Computed values

Calculations on the (100) surface of LaIrSn3 (space group I4mm) (4.8 Å film) with optB88-vdW (remark: doubtful: it includes the strain energy of another functional's geometry) yield a surface energy per unit area of 0.7 J m⁻².
Calculations on orthorhombic Cr<sub>3</sub>RuV<sub>4</sub> (space group Pmmm, #47) with r2SCAN yield a lattice parameter a of 2.916 Å, a unit-cell edge length b of 4.155 Å and a c of 8.220 Å.